Task: estimate the HSE06 on r2SCAN geometries result for an O atom (bonded to 1 In, 1 Ga and 1 Zn; 2.95 Å from the defect) at an O vacancy holding two H (charge 0; as two H on metals; the missing O was bonded to 2 Ga and 1 Zn; nearest metals Ga at 1.9 Å, Zn at 2.1 Å, Ga at 2.2 Å, In at 3.4 Å and Ga at 3.7 Å) in underdense amorphous InGaZnO₄ of density 5.24 g/cm³ (remark: such values missed their lab check; a learned potential made the glass).
Answer: ¹⁷O quadrupolar coupling constant C_Q 5.75 MHz

Task: estimate the RPBE//PBE0-D3(BJ) result for the gas-phase reaction Al(iPr-amd)(C2H5)2 → Al(C2H5)2 + iPr-amd (iPr-amd: N,N'-diisopropylacetamidinate) (remark: not checked against measurements).
Answer: enthalpy change for the reaction at 298 K 412.0 kJ mol⁻¹

Q: What does dielectric-dependent range-separated hybrid r2SCAN give for free-standing puckered SnSe ML with P at one Se site (remark: a shallow level, mostly set by the cell's size; depends on the cell's size; such values missed their lab check)?
A: The acceptor ionization energy (-/0) is 0.55 eV, the (-/0) acceptor level below the conduction band is 1.64 eV and the Fermi-level position of the 0/-1 charge-state transition, with the vacuum level as zero is -4.53 eV.

Task: estimate the rev-vdW-DF2//r2SCAN+rVV10 result for the ligand transfer O* + Hhfac → O-H* + hfac*, which hands hfac to a top Ti atom (originally bonded to 5 O) on pristine anatase TiO₂(101) (1.55 nm² slab cell) (remark: not checked against measurements).
Answer: pre-reaction adsorption energy, negative for a bound state -0.79 eV, reaction energy from the separated reactants to the product -0.86 eV and reaction energy (from the separated reactants to the product, in the surface's lowest form found) -1.14 eV

Q: What does rev-vdW-DF2 give for H atom transfer from adsorbed CH₂CH to the Si-terminated NbSi₂(101̄2) surface, leaving C₂H₂* (remark: the barrier may be far too high, as the path may not begin at the reactant's lowest pose)?
A: The carbon-hydrogen distance in the activated complex (bond being broken) is 1.47 Å, the magnitude of the TS imaginary frequency with the slab atoms held fixed is 727 1/cm, the Bader charge on the adsorbate in the transition state (net) is -1.68 e and the change in forward activation energy on including zero-point energy is -0.14 eV.

Q: What does HSE06 on r2SCAN geometries give for an ordered alloy with B substituting for 1 of 16 Si atoms in Si (space group Fd3̄m, No. 227) (neutral Si₁₅B supercell, space group F4̄3m, (111)[112̄] shear, all other stress components relaxed) (remark: not checked against measurements; earlier instabilities weren't tested)?
A: The ideal shear strength τ_max (estimated at the strain where the r2SCAN stress peaks) is 9.07 GPa.

Q: What does r2SCAN+rVV10 give for polar o-Hf₀.₅Zr₀.₅O₂ with 6.25% of the cations replaced by Ce (epitaxial constraint: polar phase (111), biaxial strain +2%, orientation of lowest energy for this phase, 1 SQS, Hf₁₅Zr₁₅Ce₂O₆₄)?
A: The cell volume per cation is 34.80 Å^3 and the average biaxial film stress σf (compressive negative) is 6.8 GPa.

Task: estimate the HSE06 on r2SCAN geometries result for a Zn atom (neighbours O at 1.84, 1.91 and 2.01 Å; nearest metal Zn at 2.90 Å; 1.96 Å from the defect) at an O vacancy (charge +1; the missing O was bonded to 2 In and 2 Zn; nearest metals Zn at 2.0 Å, In at 2.1 Å, In at 2.3 Å, Zn at 2.4 Å and In at 3.2 Å) in amorphous 1:1:2 indium-gallium-zinc oxide (remark: a learned potential made the glass; this form is never the stable one in HSE06).
Answer: l = 0 component of the spin population in the atom's PAW augmentation sphere 0.007 electrons, on-site p spin magnetisation within the PAW radius 0.019 electrons and nd↑ − nd↓ in the atom's PAW sphere 0.014 electrons

Task: estimate the harmonic transition-state theory on optB88-vdW//rev-vdW-DF2 result for the reaction Ru(tmm)(CO)3* → Ru(tmm)(CO)2* + CO* on Ru(0001) precovered with 5.0 O per nm² (1.59 nm² cell, tmm: trimethylenemethane) (remark: the same calculation in rev-vdW-DF2 missed its lab check on clean surfaces' barriers; may be too fast, as any rise to the separated fragments isn't counted).
Answer: log10(kf/s⁻¹) at 200 °C 11.8, log10(kf/s⁻¹) at 300 °C 12.0, log10(kf/s⁻¹) at 400 °C 12.2 and log₁₀ of the reaction probability per gas-surface collision at 300 °C, without blocking by the layer 0.0

Task: estimate the r2SCAN ΔSCF result for a native O interstitial adjacent to a native O interstitial in monoclinic hafnium zirconium oxide (HfZrO₄) (space group Pc, No. 7) (polar orthorhombic phase, Hf and Zr in alternate (001) planes, charge 0, on the O site with 2 Zr at 2.04 to 2.16 Å and 1 Hf at 2.13 Å, atom: O with 1 O at 1.46 Å, 2 Zr at 2.10 to 2.14 Å and 1 Hf at 2.66 Å, part of the defect) (remark: such values missed their lab check).
Answer: O 1s BE shift referenced to the mean over O sites in the pristine host 2.29 eV, initial-state O 1s binding-energy shift with respect to the O site average in the pristine crystal 2.24 eV and final-state contribution to the O 1s core-level shift relative to the average over O sites in the perfect crystal 0.05 eV

Q: What does rev-vdW-DF2 give for the reaction Mo(C6H6)(CO)3* → Mo(cyclo[CCHCHCHCHCH])(CO)3* + H* on Mo(110) (remark: this method puts whole depositions too far uphill)?
A: The ΔEr (each adsorbed species calculated separately) is -0.20 eV.

Q: What does r2SCAN+rVV10 give for the reaction Si-O + HCl → Si-Cl + H-O of one molecule with one Si-O bond in organosilica glass (SiCOH) with equimolar CH3 and Si (model composition Si₂₂C₂₂O₃₃H₆₆) (at the TS for a typical Si–O bond with length 1.63 Å and Si–O–Si angle 145°, attacked Si having 3 O and 1 C neighbors, leaving O having 2 Si) (remark: the glass is a bond-switching model)?
A: The net charge on the attacked Si by Bader partitioning is 3.03 e, the Bader charge of the leaving oxygen is -1.51 e, the Bader charge of the molecule-derived Cl is -0.73 e and the q_Bader(transferred H) is 0.65 e.

Q: What does r2SCAN+rVV10 give for W4 cluster on W(110) (most stable isomer lying flat on the surface)?
A: The minimum intra-cluster W-W bond length is 2.56 Å, the shortest distance to a surface W atom is 2.53 Å, the Q_Bader of the cluster is -0.37 e, the net Hirshfeld spin moment of the cluster is 0.0 μB and the energy to detach the cluster from the support with its shape held frozen (positive if bound) is 17.87 eV.

Task: estimate the r2SCAN+rVV10//rev-vdW-DF2 result for the reaction Co(Me-amd)2(g) → Co(s) + 2 CH3NCNCH3(g) + C2H4(g) + H2(g) (Me-amd: N,N'-dimethylacetamidinate) (remark: this method missed its lab check, putting depositions too far uphill).
Answer: electronic energy of reaction 2.77 eV, reaction free energy at 200 °C with each gas at 1 bar 0.32 eV, reaction free energy at 300 °C with each gas at 1 bar -0.12 eV and reaction free energy at 400 °C with each gas at 1 bar -0.56 eV

Task: estimate the hybrid DFT (HSE06) result for orthorhombic tantalum sulfide (Ta₃S₂) (space group Aem2, No. 39) (geometry optimized at the r²SCAN level, axis convention c < a < b) (remark: its Fermi surface is small, so slight doping could change this greatly; it may really have a gap in this method).
Answer: Fermi velocity averaged over the Fermi surface 2.03 ×10⁵ m/s

Task: estimate the PBEsol + Landauer transport result for the asymmetric 50.1° grain boundary (2 -3 0)/(-2 8 -7) (Σ39) in L12 Al3Sc (remark: the same calculation in r2SCAN missed its lab check on pure metals' clean boundaries).
Answer: resistance-area product 1.77 fΩ m², electron reflection coefficient R (mean), (2 3̄ 0) side incidence 50.5 %, electron reflection coefficient R (mean), (2̄ 8 7̄) side incidence 50.1 % and Landauer–Büttiker conductance per unit area 0.2838 ×10¹⁵ S/m²

Task: estimate the PBE0-D3(BJ) result for the gas-phase reaction FeCp2 + HF → FeCpF + CpH.
Answer: absolute wavenumber of the transition state's imaginary normal mode 821 1/cm, internuclear distance of the partially broken F-H bond in the activated complex 1.246 Å, internuclear distance of the partially broken Fe-C bond in the activated complex 3.096 Å, d(C-H) of the forming bond in the transition state 1.311 Å and d(Fe-F) of the forming bond in the transition state 1.921 Å

Q: What does one-shot HSE06 on r2SCAN+rVV10 orbitals and geometries give for a freestanding (111)-oriented ZrO₂ thin film 5 cation layers thick, cut from the ferroelectric orthorhombic Pca2_1 phase (polar c axis, coverage of 5 H₂O per 46 Å² on each face) (remark: not checked against measurements; includes the effect of the field from its faces' net charge)?
A: The slab energy in excess of the bulk crystal and free H₂O at 0 K, divided by the total area of both surfaces is -0.282 J m-2 and the energy measured from the monoclinic (P21/c) bulk and a reservoir of free H₂O at 0 K is -18.2 meV per cation.

Task: estimate the harmonic transition-state theory on r2SCAN+rVV10//rev-vdW-DF2 result for Mo(NH)(OH)* dissociation to Mo(NH)* + OH* on β-Mo₂N(001) (Mo/N termination) (remark: the same calculation in rev-vdW-DF2 missed its lab check on barriers; the program warned about an electronic state).
Answer: log10(kf/s⁻¹) at 200 °C -4.0, log10(kf/s⁻¹) at 300 °C -1.0, log10(kf/s⁻¹) at 400 °C 1.1 and common logarithm of the rate constant of the back reaction in s⁻¹ per site, at 300 °C and unit coverages 11.3

Task: estimate the r2SCAN+rVV10 result for antipolar Pbca ZrO₂ with cation-site fractions of 12.5% Nb and 3.12% compensating vacancies (stress-free, Zr₂₇Nb₄O₆₄ SQS supercell, one configuration) (remark: not checked against measurements).
Answer: smallest of the three pseudocubic lattice parameters 5.002 Å, intermediate pseudocubic lattice constant 5.072 Å and long-axis lattice parameter of the pseudocubic cell 5.240 Å

Task: estimate the rev-vdW-DF2//r2SCAN+rVV10 result for atomic H adsorbed on Ge(100)-(2×1), with one H on each dimer atom (coverage 0.78 per nm²) (remark: not checked against measurements; at best metastable, as a reacted form is lower in r2SCAN+rVV10; a bond of the surface opens).
Answer: adsorption energy E_ads (negative = exothermic) -1.43 eV and adsorption energy referenced to half a gas-phase H₂ molecule 1.00 eV

Task: estimate the ωB97M-V//ωB97X-D3(BJ) result for the gas-phase dissociation Hf(MeCp)(NMe2)3⁺ → Hf(MeCp)(NMe2)2 + NMe2⁺ (remark: not checked against measurements; a ground state's spin is unsure; the ion is taken intact, though it has a lower isomer).
Answer: energy of dissociation at 0 K 6.03 eV

Q: What does RPBE//r2SCAN+rVV10 give for the etch step *ReCl + *Cl → ReCl2(g) (the Re is an adatom, and takes Cl from the terrace) on Re(0001) with its terrace covered by 3.8 Cl per nm² (1.05 nm² slab cell) (remark: not checked against measurements; a higher saddle may lie on the way)?
A: The activation barrier is 0.57 eV and the activation energy of the reverse reaction, measured from the adsorbed products is 0.45 eV.

Task: estimate the DFT (r2SCAN) result for a C dopant on a N site adjacent to an O-on-N antisite defect in sinoite (Si₂N₂O) (charge +1, C1 symmetry, atom: the defect's C, with 3 Si as neighbours).
Answer: highest single-atom vibrational wavenumber with all other atoms frozen 947 1/cm, Einstein wavenumber along the intermediate principal axis (all other atoms fixed) 875 1/cm and Einstein wavenumber along the softest principal axis (all other atoms fixed) 438 1/cm